Simulation summary

wurtzite CdS (space group P63mc) by GW (G0W0@PBE) -> theoretical smallest direct gap 2.054 eV; vs lab value: band gap = 2.42 eV (wurtzite, at Γ)
NaSbSeTe, sheet by HSEsol -> theoretical smallest direct gap 0.481 eV
Zr3Sr2BaO9 (space group P-3m1), on the lattice of BaSr2Ti3O9 by DFT-PBEsol -> theoretical smallest direct gap 3.403 eV
In5YN6 (space group P2/m) by DFT-HSE06 -> theoretical smallest direct gap 1.058 eV
SnGe4Si7 (space group Cm), +2.25% uniaxial strain along [010] by DFT-PBE -> theoretical smallest direct gap 0.320 eV
Ga2AlPSb2 (space group Imm2) by DFT-PBE (remark: doubtful: the gap is so narrow that the bands may be crossed or inverted) -> theoretical smallest direct gap 0.144 eV
beta-SnS (space group Cmcm), +0.8% uniaxial strain along [001] by PBE0@PBE (remark: doubtful) -> theoretical smallest direct gap 1.955 eV; vs lab value: unstrained SnS (orthorhombic, Pnma): smallest direct gap = 1.3 eV
CaCdZn6S8 (space group P-42m) by PBE0@PBE -> theoretical smallest direct gap 3.730 eV